Simulation summary

compound, space group, case, method, CQ(⁶⁹Ga) [MHz], asymmetry parameter of the electric-field-gradient (EFG) tensor, Voronoi spin population of the atom [electrons], integrated p spin density inside the atomic PAW sphere [electrons], Nd↑ − Nd↓ in the atom's PAW sphere [electrons]
wurtzite gallium mononitride, "P6₃mc, no. 186", "point defect Co_Ga, charge +1, spin 5/2, about C3v symmetry, nucleus: Ga with 4 N at 1.93 to 1.98 Å, 3.2 Å from the atom with the most spin, mean of 6 alike", DFT-HSE06, 13.9, 0.21, 0.009, 0.005, 0.007